C$_{14}$H$_{6}$N$_{6}$Se [P1] by G0W0 with the Bethe-Salpeter equation (from r2SCAN) → energy of the lowest-lying direct excitonic state at the G₀W₀+BSE level 1.20 eV, calculated exciton binding energy E$_{b}$ accounted for in the optical band gap 0.58 eV
GeSb6I2 [P-3m1] by r2SCAN+rVV10 → total magnetic moment per atom 0.00 Bohr magnetons per atom
Ra$_{2}$HfO$_{4}$ [P2$_{1}$/c] by HSE06 hybrid DFT → calculated band gap 4.67 eV
ScCr$_{2}$As$_{2}$ [Pnma] by r2SCAN+rVV10 → volumetric mass density 5.66 g/cm^3, signed distance to the hull of all other phases (positive above) 133 meV atom⁻¹, energy of cohesion 4.24 eV/atom, electronic density of states at the Fermi level N(E$_{F}$) 0.17 per eV per atom